{"formula": "bare TiN(100) surface", "case": "dicarbonyl(methylcyclopentadienyl)(nitrosyl)molybdenum adsorbed on a full inhibitor layer of bis(dimethylamino)dimethylsilane (bound by SiMe2(NMe2)2 → SiC4H12N* + C2H6N*; 1.1 per nm²), less one molecule per cell,, A = 1.78 nm² per cell", "xc": "r²SCAN+rVV10", "remark": "its electronic state is in doubt", "shortest O–Ti distance between the molecule and the surface (O in the molecule, Ti in the surface) [Å]": 2.03, "shortest N–Ti distance between the molecule and the surface (N in the molecule, Ti in the surface) [Å]": 1.97, "vertical distance of the precursor's Mo above the undisturbed layer's highest heavy atom [Å]": 0.5, "net QTAIM (Bader) charge of the adsorbed species [e]": -1.60}